First-principles data

Compound & Symmetry & System & Theory & Remark & Result & observed \\
\hline
ZrTiC & P$\bar{6}$2m & - & SCAN+rVV10 & - & volume 13.2 Å³/atom & - \\
ordered Mg$_{0.5}$Zn$_{0.5}$Se & R3m & (0001) plane strained biaxially by -2.4% & HSE06 hybrid DFT & - & theoretical smallest direct gap 2.807 eV & - \\
Ga$_{4}$NAs$_{3}$ & Cm & - & HSE06 hybrid DFT & - & formation energy -0.29 eV/atom & - \\
GaAl4Sb2As3 & R3m & - & HSE06 hybrid DFT & - & mean electron effective mass 0.10 m_e & - \\
NbTa$_{5}$ & Cmmm & - & HSE06 hybrid DFT & - & density of states within about 0.4 eV of the Fermi level 1.101 states/eV per atom & - \\
HfS (hafnium monosulfide) & F$\bar{4}$3m & - & DFT-LDA & - & density of states within about 0.2 eV of the Fermi level 1.138 states/eV per atom; mean Fermi velocity 3.267 10⁵ m/s; energy relative to the P-6m2 structure 887.1 meV/atom & - \\
Ta$_{2}$Al$_{3}$Co$_{3}$ & C222 & - & LAK & doubtful & density of states within about 0.4 eV of the Fermi level 0.494 states/eV per atom; spin polarisation near the Fermi level 9.34 %; largest spin moment on one atom 1.852 μB & - \\
Cs$_{3}$NaW$_{2}$O$_{8}$ & P$\bar{3}$m1 & - & HSE06 hybrid DFT & - & theoretical band gap 6.49 eV & - \\
VN$_{2}$F$_{4}$ & P$\bar{1}$ & - & vdW-DF2 & - & volume 15.6 Å³/atom & - \\
AlCrO$_{2}$Cl$_{2}$ & Pmm2 & - & DD-RSH-CAM & - & theoretical band gap 6.32 eV & - \\
ordered Sn$_{0.25}$Ge$_{0.625}$Si$_{0.125}$ & P3m1 & -3% [0001] uniaxial strain & DFT (PBEsol) & - & lowest optical phonon at the zone centre (negative if imaginary) 36.79 cm⁻¹ & - \\
ordered Sn$_{0.5}$Ge$_{0.25}$Si$_{0.25}$ & Pmm2 & -2.25% [010] uniaxial strain & BLYP & - & density of states within about 0.2 eV of the Fermi level 0.108 states/eV per atom; energy relative to the unstrained cell 3.424 meV/atom; uniaxial stress, positive in tension -1.678 GPa & - \\
BaCuP & I41md & - & r2SCAN meta-GGA & - & hole mass (harmonic mean over directions) 0.465 m_e & - \\
Ti$_{3}$Pd$_{5}$ & P4/mmm & (110) plane strained biaxially by -1.6% & r2SCAN meta-GGA & - & lattice constant a 3.271 Å; lattice constant c 11.26 Å; density 9.316 g/cm³; mean distance to the nearest neighbour 2.623 Å; shortest distance from Ti to its first shell of neighbours 2.574 Å; longest distance from Ti to its first shell of neighbours 3.271 Å & unstrained Ti3Pd5 (tetragonal tP8, P4/mmm): a = 3.263, c = 11.436 Å \\
Sn$_{3}$P$_{4}$ & P$\bar{4}$3m & - & DFT (PBEsol) & without LO-TO splitting & highest zone-center phonon frequency 307 cm-1 & - \\
Li2CrOF5 & Cm & - & AM05 & - & largest spin moment on one atom 1.069 μB & - \\